Calculations on tetragonal Co3Cu3Sb2 in P-4m2, #115 with PBE yield a magnetic moment of 0.33 μB per atom. Calculations on cubic Pb4TeSe3 in Pm-3m, #221 (under uniaxial strain of -3.6% in the [111] direction) with PBE yield a strain energy per atom of 5.726 meV per atom and an applied uniaxial stress (σ > 0 for tension) of -1.468 GPa. With PBEsol, we obtain for In2ScAlN4 in Pm (+2% biaxial strain in the (100) plane) a longest center-to-vertex distance in the Al coordination polyhedron of 2.024 Å and a strain along the (100) plane normal of -1.344 %. Calculations on orthorhombic Mo3ReSe8 in Pmm2, #25 with LDA yield an average volume per atom of 19.4 A^3/atom. With PET-OMAD-S (machine-learned potential), we obtain for trigonal TaMoN2 in P-3m1, #164 a bulk modulus B of 337 GPa. With PBEsol, we obtain for monoclinic SnWS5 in C2, #5 ([010], [100] shear strain component = +4.5%) (remark: doubtful: the cells may differ in a second way, such as a distortion that only some of them made, so their differences needn't come from the stated change) a directionally averaged hole effective mass (harmonic mean) of 0.914 m0, a strain energy per atom of -0.958 meV per atom and a shear stress τ of -0.013 GPa. Calculations on Hg7Se2Te5 in R3m with Stillinger-Weber (force field) yield an isotropic shear modulus μ (Hill approximation) of 15.35 GPa, a Young's modulus (Voigt–Reuss–Hill average) of 41.32 GPa, an elastic stiffness coefficient c11 of 67.29 GPa, an elastic stiffness coefficient c12 of 34.76 GPa, an elastic stiffness coefficient c13 of 32.06 GPa and an elastic stiffness coefficient c33 of 69.45 GPa. With PBEsol, we obtain for hexagonal Ti2Co12P7 in P-6, #174 a N(E) within ~0.4 eV of E_F of 0.832 states/eV per atom and a highest spin moment of any atom of 0.678 Bohr magnetons. With r2SCAN, we obtain for a 2D sheet of CuNi2I6 (remark: doubtful) a density of states at the Fermi level of 0.361 states/eV per atom and a spin polarisation in the vicinity of the Fermi level of -26.38 %. With PBEsol, we obtain for a 2D sheet of Sn2GeSe6 (under an in-plane biaxial strain of +1.5%) a CBM effective mass of 0.30 m0. Calculations on PdO2 in Fm-3m with r2SCAN (remark: doubtful: it includes the strain energy of another functional's geometry) yield an energy relative to the rutile phase of 327.9 meV per atom. With PBE, we obtain for CuNiS2 in P-6m2 a N(E) within ~0.4 eV of E_F of 0.775 states/eV per atom, a spin polarisation in the vicinity of the Fermi level of -4.91 % and a highest spin moment of any atom of 0.223 Bohr magnetons.